Calculated properties

r2SCAN meta-GGA gives K on the La site (K<sub>La</sub>) in LaPd<sub>2</sub>Sb<sub>2</sub> [P4/nmm, tetragonal] (on 1 of 6 sublattice sites) a N(E) within ~0.4 eV of E<sub>F</sub> of 0.386 states/eV per atom. DFT (PBEsol) predicts that a neutral N vacancy (V<sub>N</sub>) (next to 4 Ti and 2 Zr) in ordered Ti<sub>0.5</sub>Zr<sub>0.5</sub>N [P4/mmm, tetragonal] (32-atom supercell) has a N(E) within ~0.4 eV of E<sub>F</sub> of 0.400 states/eV per atom. r2SCAN meta-GGA gives CaCd<sub>2</sub>C<sub>3</sub>N<sub>6</sub>(010) surface [C2/m, monoclinic] (t<sub>film</sub> = 16.0 Å) a specific surface energy of 0.55 J/m2. MACE-MPA-0 (machine-learned potential) gives the (11-20) surface of Al2PAs [R-3m] (12.7 Å film) a specific surface energy of 0.70 J/m2.